Calculated properties

* SnMgCa3Te5 in #156: G0W0@r²SCAN (with r²SCAN's spin-orbit coupling added) computed least direct gap by G0W0 with spin-orbit coupling 2.19 eV, computed excess of the least direct gap over the band gap by G0W0 with spin-orbit coupling 0.71 eV
* (110) Al9Mn3Y2 surface in #63: r²SCAN surface energy 1.42 J/m2
* Ti2CaO5 in #4: HSE06 energy of formation -3.23 eV/atom
* MgK4O3 in #9: r²SCAN+rVV10 net moment 0.00 μB/atom
* pyrochlore V2Y2O7: HSE06 computed least direct gap 2.23 eV, density 5.26 g/cm³, energy above competing phases 49 meV/atom
* Al2GeO5 in Cc: HSE06 computed least direct gap 5.99 eV, computed band gap with spin-orbit coupling 5.99 eV
* Ti3SiC2 in #194, dilute Cu solute: r²SCAN change of volume by one atom of Cu 1.8 Å³
* SnNi6W in #59: r²SCAN volume 12.1 Å³/atom